Calculated properties

When RbTl4Cl5 (Cmcm) is calculated with r2SCAN+rVV10, the E_f is -1.41 eV atom⁻¹. When KRuO2(OH) (I41/amd) is calculated with DFT-r2SCAN, the E_f is -1.07 eV atom⁻¹. When Ti₃Co₃SiB₂ (P6̄2m) is calculated with DFT-r2SCAN, the E_f is -0.66 eV atom⁻¹. When CsKNaSb (cesium potassium sodium antimonide) (P3̄m1) is calculated with DFT-PBE, the E_f is -0.43 eV atom⁻¹. We ran DFT-PBE on TbNiGa2 (Cmcm) and found that its E_f is -0.65 eV atom⁻¹. We ran DFT-r2SCAN on CaAl₂Se₄ (calcium aluminum selenide) (Fd3̄m) and found that its E_f is -1.20 eV atom⁻¹. We ran r2SCAN+U on CrVW₂O₈ (chromium vanadium tungsten oxide) (Cmmm) and found that its E_f is -2.30 eV atom⁻¹. We ran r2SCAN+rVV10 on NiTi₂S₄ (nickel titanium sulfide) (Cm) and found that its E_f is -1.36 eV atom⁻¹. When Li₃Fe₅Mo₂O₁₀ (lithium iron molybdenum oxide) (P1̄) is calculated with r2SCAN+U, the E_f is -1.77 eV atom⁻¹. When Hf₂CuAuGa₂ intermetallic (P4̄m2) is calculated with DFT-PBE, the E_f is -0.38 eV atom⁻¹. When CaNi₅As₃ (calcium nickel arsenide) (Cmcm) is calculated with DFT-r2SCAN, the E_f is -0.54 eV atom⁻¹. We ran DFT-r2SCAN on LaCo₂Ge₂ (lanthanum cobalt germanide) (I4/mmm) and found that its E_f is -0.54 eV atom⁻¹. We ran DFT-r2SCAN on AcPaO₄ (actinium protactinium oxide) (C2/c) and found that its E_f is -3.89 eV atom⁻¹. We ran DFT-r2SCAN on LBO (LiB3O5) (Pna21) and found that its E_f is -2.59 eV atom⁻¹. As measured, LiB3O5 (Pna21) has a formation enthalpy of -2335.9 kJ/mol (orthorhombic, 298 K). When cubic perovskite strontium ferrate(IV) (Pm3̄m) is calculated with r2SCAN+U, the E_f is -2.24 eV atom⁻¹. When CsRbSr₂F₆ (cesium rubidium strontium fluoride) (R3) is calculated with DFT-PBE, the E_f is -3.38 eV atom⁻¹. When RbInGeTe₄ (I4̄) is calculated with DFT-r2SCAN, the E_f is -0.51 eV atom⁻¹. When Ti₂NiIr intermetallic (Fm3̄m) is calculated with DFT-r2SCAN, the E_f is -0.67 eV atom⁻¹. When ScFe₄Si₂ (scandium iron silicide) (Pnnm) is calculated with DFT-r2SCAN, the E_f is -0.39 eV atom⁻¹. When Ca₃HgTl intermetallic (P4₂/mnm) is calculated with DFT-r2SCAN, the E_f is -0.47 eV atom⁻¹. When Ca2BrClF2 (P4mm) is calculated with vdW-DF-cx, the E_f is -3.22 eV atom⁻¹. When KCl3 (P4/mmm) is calculated with DFT-r2SCAN, the E_f is -1.15 eV atom⁻¹. We ran PBE+U on La₃Mn₂Fe₃O₁₂ (lanthanum manganese iron oxide) (R3) and found that its E_f is -2.52 eV atom⁻¹. When MgP₂ (magnesium phosphide) (P2₁/c) is calculated with DFT-r2SCAN, the E_f is -0.45 eV atom⁻¹. When RbTlCl₄ (rubidium thallium chloride) (I4₁/a) is calculated with r2SCAN+rVV10, the E_f is -1.43 eV atom⁻¹. When LiMnMo₂O₈ (lithium manganese molybdenum oxide) (P1̄) is calculated with r2SCAN+U, the E_f is -2.02 eV atom⁻¹. When Rb₂Fe₅O₉ (rubidium iron oxide) (P3̄m1) is calculated with r2SCAN+U, the E_f is -1.67 eV atom⁻¹. When CaSc₂HfO₆ (calcium scandium hafnium oxide) (R3) is calculated with DFT-r2SCAN, the E_f is -3.71 eV atom⁻¹. We ran r2SCAN+rVV10 on anhydrous magnesium oxalate (MgC₂O₄) (P2₁/c) and found that its E_f is -1.81 eV atom⁻¹. In the lab, MgC2O4 (phase not stated) shows a formation enthalpy of -1269 kJ/mol (298 K). We ran r2SCAN+rVV10 on Cs₃TaSe₅ (cesium tantalum selenide) (P6₃/m) and found that its E_f is -1.18 eV atom⁻¹. When Pd₃Pb₂Te₂ (palladium lead telluride) (Pmmn) is calculated with DFT-PBE, the E_f is -0.37 eV atom⁻¹. We ran DFT-r2SCAN on FeGa3O6 (Cm) and found that its E_f is -1.88 eV atom⁻¹.